DFT results

Ag2EuBaSe2F2 [P4mm, tetragonal] by HSE06 → calculated bandgap 1.4 eV
ZnHgTl2Cl6 [C2/m, monoclinic] by r²SCAN+rVV10 → m*_DOS (electrons) 0.74 mₑ, conduction-band effective DOS at 300 K 1.6e+19 cm^-3, energy separation between the two lowest conduction bands 3.64 eV, hole effective mass mh* 1.3 mₑ, mdh* 3.1 mₑ, effective density of states in the valence band at 300 K 1.3e+20 cm^-3
Ni4CuGa [C2/m] by r²SCAN → maximum local spin magnetic moment μ_spin within a sphere 0.27 Bohr magnetons
In2Ni3Mg [P6/mmm, hexagonal] by r²SCAN → second-order elastic constant C11 164 GPa, second-order elastic constant C12 81.3 GPa, second-order elastic constant C13 62.4 GPa, second-order elastic constant C33 236 GPa, second-order elastic constant C44 43.4 GPa